{"compound": "Cs2RuO2F4", "space_group": "C2/m", "method": "r2SCAN", "per-atom electron population of the occupied Cs(5p) states": 5.9, "occupied Cs 5p band center relative to the valence band maximum [eV]": -6.23, "per-atom electron population of the occupied Ru(4d) states": 5.4, "occupied Ru 4d band center relative to the valence band maximum [eV]": -4.36, "per-atom electron population of the occupied O(2p) states": 4.5, "occupied O 2p band center relative to the valence band maximum [eV]": -2.89}
{"compound": "Sc₂S₂ICl", "space_group": "Pmm2", "method": "r2SCAN+rVV10", "occupied Cl 3p band center relative to the valence band maximum [eV]": -3.15}
{"compound": "La4SiAs2", "space_group": "I-42d", "method": "r2SCAN+rVV10", "per-atom electron population of the occupied La(5d) states": 2.1, "per-atom electron population of the occupied La(4f) states": 0.2, "EF-referenced center of mass of the occupied La 4f partial DOS [eV]": -1.75, "per-atom electron population of the occupied Si(3p) states": 2.9, "EF-referenced center of mass of the occupied Si 3p partial DOS [eV]": -1.59, "per-atom electron population of the occupied As(4s) states": 1.5}
{"compound": "Zr5Ni4P4", "space_group": "I4/m", "method": "r2SCAN", "bulk modulus B [GPa]": 176}
{"compound": "Y₂AgAl intermetallic", "space_group": "Pmma", "method": "r2SCAN", "DOS at EF [per eV per atom]": 0.54}
{"compound": "ZnGa₂TeO₆", "space_group": "C2/c", "method": "r2SCAN", "minimum gallium–oxygen bond distance d_min [angstrom]": 1.82, "minimum tellurium–oxygen bond distance d_min [angstrom]": 1.98, "minimum zinc–oxygen bond distance d_min [angstrom]": 2.01}
{"compound": "Sr2Pd3ZnSb4", "space_group": "P-4m2", "method": "r2SCAN", "interband contribution to ε2 at 3 eV": 11, "interband contribution to ε2 at 5 eV": 8.3}
{"compound": "Ba2SrSbO6", "space_group": "Fm-3m", "method": "r2SCAN", "mean Bader basin volume V_Bader of Ba [Å^3]": 25.0, "mean Bader basin volume V_Bader of Sr [Å^3]": 14.9, "mean Bader basin volume V_Bader of Sb [Å^3]": 8.6, "mean Bader basin volume V_Bader of O [Å^3]": 15.2}
{"compound": "BiAlTaO6", "space_group": "P312", "method": "r2SCAN", "luminous transmittance of a 10 nm thick film [%]": 69, "hyperbolic spectral bandwidth Δ(ħω) [eV]": 0.02, "mean imaginary dielectric constant ε₂ due to interband transitions at wavelengths of 800 to 2500 nm": 0.74}
{"compound": "CsRu(PO4)2", "space_group": "P-3", "method": "r2SCAN with spin–orbit coupling", "magneto-crystalline anisotropy energy density K_MCA [MJ/m³]": 0.72, "anisotropy energy E_ani [meV per magnetic atom]": 0.84}
{"compound": "Y₄GeTe₄", "space_group": "C2/m", "method": "r2SCAN+rVV10", "R at λ = 450 nm [%]": 34, "R at λ = 550 nm [%]": 35, "R at λ = 633 nm [%]": 36, "R at λ = 650 nm [%]": 37}
{"compound": "K₃Mg₂SbO₆", "space_group": "C2/m", "method": "r2SCAN", "hole effective mass along a direction 7° from [101] [mₑ]": 2.2, "hole effective mass along [010] [mₑ]": 4.3, "hole effective mass along a direction 2° from [101̄] [mₑ]": 8.2}
{"compound": "lanthanum nickel carbide LaNiC₂", "space_group": "Cc", "method": "r2SCAN", "lanthanum electric field gradient (Vzz) [×10²¹ V/m²]": 5.34, "quadrupole asymmetry parameter for lanthanum": 0.52, "modulus of the lanthanum nuclear quadrupole coupling e²Qq/h [MHz]": 26.6, "maximum lanthanum nuclear quadrupole resonance (NQR) frequency [MHz]": 5.54, "nickel electric field gradient (Vzz) [×10²¹ V/m²]": -1.56, "quadrupole asymmetry parameter for nickel": 0.92}
{"compound": "Nb₁₄MoSn intermetallic", "space_group": "P4/mmm", "method": "r2SCAN", "C11 [GPa]": 252, "C12 [GPa]": 137, "C13 [GPa]": 136, "C33 [GPa]": 255, "C44 [GPa]": 17.7, "C66 [GPa]": 9.2}
{"compound": "Pd₂Au₆Al intermetallic", "space_group": "C2/m", "method": "r2SCAN", "mean imaginary dielectric constant ε₂ due to interband transitions at wavelengths of 800 to 2500 nm": 24}
{"compound": "MnNb(PO₄)₂", "space_group": "P2₁/m", "method": "r2SCAN+U", "mean Bader basin volume V_Bader of Mn [Å^3]": 10.8, "mean Bader basin volume V_Bader of Nb [Å^3]": 11.0, "mean Bader basin volume V_Bader of P [Å^3]": 2.8, "mean Bader basin volume V_Bader of O [Å^3]": 15.2}
{"compound": "C₇H₇BrN₂O", "space_group": "P1̄", "method": "r2SCAN+rVV10", "C11 [GPa]": 20.6, "C12 [GPa]": 8.1, "C13 [GPa]": 8.8, "C22 [GPa]": 36.6, "C23 [GPa]": 12.6, "C33 [GPa]": 20.2}
{"compound": "Yb2Si5N8", "space_group": "Cc", "method": "r2SCAN", "energy above hull (E_hull) [meV per atom]": 1, "cohesive energy of the solid [eV atom⁻¹]": 5.76, "mass density [g cm⁻³]": 5.52, "energy of formation including the spin-orbit interaction [eV atom⁻¹]": -1.367}
{"compound": "potassium plutonium titanium telluride K₂PuTiTe₄", "space_group": "P2/m", "method": "r2SCAN+rVV10", "energy above hull (E_hull) [meV per atom]": 29, "cohesive energy of the solid [eV atom⁻¹]": 3.78, "mass density [g cm⁻³]": 5.45, "energy of formation including the spin-orbit interaction [eV atom⁻¹]": -1.206}
{"compound": "Rb₃K₃Se₄S₂", "space_group": "P6̄2m", "method": "r2SCAN+rVV10", "modulus of the sulfur nuclear quadrupole coupling e²Qq/h [MHz]": 47.9, "maximum sulfur nuclear quadrupole resonance (NQR) frequency [MHz]": 24.0}
{"compound": "Sc3V2Si3", "space_group": "P63/mcm", "method": "r2SCAN", "mean Bader basin volume V_Bader of Sc [Å^3]": 11.9, "mean Bader basin volume V_Bader of V [Å^3]": 12.2, "mean Bader basin volume V_Bader of Si [Å^3]": 23.3}
{"compound": "Ca3Si2P4", "space_group": "P21/c", "method": "HSE06", "theoretical smallest direct band-gap energy Eg,dir [eV]": 1.53, "theoretical Eg (with SOC) [eV]": 1.53}
{"compound": "strontium aluminum germanide Sr₂Al₇Ge", "space_group": "P4mm", "method": "r2SCAN", "minimum aluminum–germanium bond distance d_min [angstrom]": 2.56, "nearest-neighbour Al–Al distance [angstrom]": 2.64, "minimum strontium–aluminum bond distance d_min [angstrom]": 3.41}
{"compound": "C₁₀H₁₀AgF₆N₄PS", "space_group": "P2₁2₁2", "method": "r2SCAN+rVV10", "silver electric field gradient (Vzz) [×10²¹ V/m²]": -3.83, "quadrupole asymmetry parameter for silver": 0.86, "phosphorus electric field gradient (Vzz) [×10²¹ V/m²]": 0.32, "quadrupole asymmetry parameter for phosphorus": 0.16, "sulfur electric field gradient (Vzz) [×10²¹ V/m²]": -28.6, "quadrupole asymmetry parameter for sulfur": 0.57}